DFT results

| Crystal | Symmetry | Case | Method | Remark | Total magnetization of the cell [μB] | Maximum site-projected spin moment [μB] |
|---|---|---|---|---|---|---|
| B1 table salt | - | neutral Cl vacancy, 54 atoms per supercell | PBEsol+D3(BJ) | - | 1 | 0.136 |
| rhombohedral CdCl2 (cadmium(II) chloride) | #166 | neutral Cl vacancy, 48 atoms per supercell | r2SCAN+D3(BJ) | - | 1 | 0.061 |
| rhombohedral InO3Sc | #155 | neutral In vacancy, 40 atoms per supercell | DFT-PBEsol | - | 2.998 | 0.401 |
| BN | - | Si substituting for B in a sheet, 6.25% Si | DFT-PBEsol | - | 1 | 0.244 |
| ScTaS6 | Pm | neutral Sc vacancy, 32-atom cell | DFT (LDA) | doubtful | 0.172 | 0.050 |
| AlBN2 | P3m1 | Si substituting for B (site 1 of 4), 8.33% Si | r2SCAN+D3(BJ)-ATM | doubtful | 0.360 | 0.011 |
| TiSiC2 | P3m1 | N substituting for C (site 2 of 6), 1 in 24 | DFT (LDA) | doubtful | 0.332 | 0.035 |
| WO2F2 (tungsten dioxydifluoride) | - | neutral O vacancy in a sheet, 20 atoms per supercell | DFT-PBEsol | doubtful: the moment doesn't fit the electron count, so bands are partly filled on this k-mesh | 1.108 | 0.567 |
| Al4HfTiO10 | Amm2 | N substituting for O (next to 2 Al and 2 Hf), 10% N | revTPSS | - | 0.944 | 0.477 |
| orthorhombic ZnSe2O5 (zinc diselenite) | #60 | N atom occupying an O lattice site (site 1 of 3), 1 out of 20 | revPBE+D3(BJ) | - | 1 | 0.526 |
| monoclinic Ca3WO6 (tricalcium tungstate) | #14 | Cl atom occupying an O lattice site (site 3 of 3), 4.17% Cl doping | DFT (r2SCAN) | - | 1 | 0.633 |
| rhombohedral ordered Mg0.2Zn0.8O | #160 | N atom occupying an O lattice site (site 4 of 5), 6.67% N doping | DFT (r2SCAN) | - | 1 | 0.485 |